First-principles data

MnFe2Pd9 (P4/mmm) by r²SCAN → nearest neighbours (Fe–Pd) 2.70 Å, nearest neighbours (Pd–Pd) 2.72 Å, nearest neighbours (Mn–Pd) 2.74 Å
Pd6AuSn2 (C2/m) by r²SCAN → resistivity times mean free path along worst axis 18.8 ×10⁻¹⁶ Ω m²
YZr2Rh (P4mm) by r²SCAN → mean Bader charge (Y) 1.29 e, mean Bader charge (Zr) 0.29 e, mean Bader charge (Rh) -1.87 e
ZrAuZn2 (Cmcm) by r²SCAN → interband ε2 (3 eV) 13, interband ε2 (5 eV) 11
CuAl (Cm) by r²SCAN → electrons per atom (filled shells, Cu 3d) 9.7, band centre from the Fermi level (filled shells, Cu 3d) -4.24 eV, electrons per atom (filled shells, Al 3p) 2.5, band centre from the Fermi level (filled shells, Al 3p) -4.76 eV
Sr8Ag2P (C2/m) by r2SCAN+rVV10 → site moments (P) 0.03 μB
Nd3Co3Ga (Cmcm) by r²SCAN → states at the Fermi level per eV per atom of its element (Nd 5d) 0.64, states at the Fermi level per eV per atom of its element (Co 3d) 0.58, states at the Fermi level per eV per atom of its element (Ga 4s) 0.040, states at the Fermi level per eV per atom of its element (Ga 4p) 0.54
ZrMoP (P-62m) by r²SCAN → field gradient Vzz (Zr) 4.80 ×10²¹ V/m², field gradient's asymmetry (Zr) 0.79, quadrupole coupling size (Zr) 20.4 MHz, highest NQR line (Zr) 5.59 MHz, field gradient Vzz (Mo) 4.42 ×10²¹ V/m², field gradient's asymmetry (Mo) 0.10
BaAg2Bi2 (P21/m) by r2SCAN+rVV10 → volume 28.7 Å³ per atom
ScMgGa4 (Immm) by r²SCAN → elastic constant (C11) 139 GPa, elastic constant (C12) 38.4 GPa, elastic constant (C13) 60.6 GPa, elastic constant (C22) 107 GPa, elastic constant (C23) 43.4 GPa, elastic constant (C33) 145 GPa
LaTa2Ge2 (I4/mmm) by r²SCAN → elastic constant (C11) 171 GPa, elastic constant (C12) 142 GPa, elastic constant (C13) 73.5 GPa, elastic constant (C33) 213 GPa, elastic constant (C44) 96.9 GPa, elastic constant (C66) 106 GPa
BaAg2Au (R-3m) by r²SCAN → width of hyperbolic range 0.00 eV, mean interband ε2 from 800 to 2500 nm 28